Calculated properties

[PET-OMat-S (machine-learned potential)] TaW2Mo3Co7 (space group R3m): lowest q = 0 optical phonon frequency ν_opt (minus sign if imaginary) = 77.56 cm^-1
[PET-OMat-S (machine-learned potential)] AlGa4N2P3 (space group No. 160): lowest q = 0 optical phonon frequency ν_opt (minus sign if imaginary) = 58.31 cm^-1
[PET-OMat-S (machine-learned potential)] Ga7P6Sb (space group R3m): lowest q = 0 optical phonon frequency ν_opt (minus sign if imaginary) = 34.95 cm^-1
[PET-OMat-S (machine-learned potential)] PtCo3Ni (space group R3m): lowest q = 0 optical phonon frequency ν_opt (minus sign if imaginary) = 65.89 cm^-1
[PBEsol] Pb3Sn2O7 (space group R-3c): lowest q = 0 optical phonon frequency ν_opt (minus sign if imaginary) = -36.12 cm^-1
[PBEsol] In3LaMg4 (space group No. 123): lowest q = 0 optical phonon frequency ν_opt (minus sign if imaginary) = 50.39 cm^-1
[PET-OMat-S (machine-learned potential)] CaTlInPbI6 (space group R3): lowest q = 0 optical phonon frequency ν_opt (minus sign if imaginary) = 25.64 cm^-1
[PBEsol] Zn3Rh2Y (space group No. 191): lowest q = 0 optical phonon frequency ν_opt (minus sign if imaginary) = 85.78 cm^-1